Calculated properties

formula, space group, functional, result
LiBH₃, C2/m, r²SCAN, mean Bader basin volume (Li) 3.5 Å³; mean Bader basin volume (B) 5.7 Å³; mean Bader basin volume (H) 9.0 Å³
BaMgAlSi₂, I-4m2, r²SCAN, mean Bader basin volume (Ba) 26.1 Å³; mean Bader basin volume (Mg) 6.6 Å³; mean Bader basin volume (Al) 13.6 Å³; mean Bader basin volume (Si) 33.3 Å³
Sr₂Pt₆BP, R-3m, r²SCAN, mean Bader basin volume (Sr) 16.8 Å³; mean Bader basin volume (Pt) 20.8 Å³; mean Bader basin volume (B) 6.0 Å³; mean Bader basin volume (P) 14.2 Å³
RbMnBr2Cl, R-3m, r²SCAN+U+rVV10, mean Bader basin volume (Rb) 29.2 Å³; mean Bader basin volume (Mn) 11.6 Å³; mean Bader basin volume (Br) 36.0 Å³; mean Bader basin volume (Cl) 31.6 Å³
ZrNi4Ru, F-43m, r²SCAN, mean Bader basin volume (Zr) 12.3 Å³; mean Bader basin volume (Ni) 11.6 Å³; mean Bader basin volume (Ru) 17.2 Å³
Pb₂NiCl₆, P2₁/c, r²SCAN+U+rVV10, mean Bader basin volume (Pb) 22.5 Å³; mean Bader basin volume (Ni) 10.0 Å³; mean Bader basin volume (Cl) 27.0 Å³
La3PdPt2Sn3, P-62m, r²SCAN, mean Bader basin volume (La) 21.6 Å³; mean Bader basin volume (Pd) 21.5 Å³; mean Bader basin volume (Pt) 27.7 Å³; mean Bader basin volume (Sn) 24.7 Å³
Pd₈AgSi₂, Immm, r²SCAN, mean Bader basin volume (Pd) 15.8 Å³; mean Bader basin volume (Ag) 14.8 Å³; mean Bader basin volume (Si) 11.0 Å³